When Cs₂GeCl₆ [Fm-3m, No. 225] is calculated with DFT (r2SCAN), the crystallographic density D_x is 3.32 g/cm^3, the energy relative to competing phases is -52 meV atom⁻¹ and the cohesive energy is 3.11 eV/atom. Experiment gives it a density of 3.45 g/cm³ ((NH4)2PtCl6 type, single crystal).

We ran DFT (r2SCAN) on CuGeSiP3 [Cm] and found that its crystallographic density D_x is 3.85 g/cm^3, its energy relative to competing phases is 7 meV atom⁻¹, its cohesive energy is 3.97 eV/atom and its N(E_F) is 0.04 per eV per atom.

When Sc₃BO₆ [Cmc2₁, No. 36] is calculated with DFT (r2SCAN), the crystallographic density D_x is 3.98 g/cm^3, the energy relative to competing phases is 59 meV atom⁻¹ and the cohesive energy is 7.02 eV/atom.

When HfTiInN [P-3m1, No. 164] is calculated with DFT (r2SCAN), the crystallographic density D_x is 9.46 g/cm^3, the energy relative to competing phases is 15 meV atom⁻¹, the cohesive energy is 5.72 eV/atom and the N(E_F) is 0.41 per eV per atom.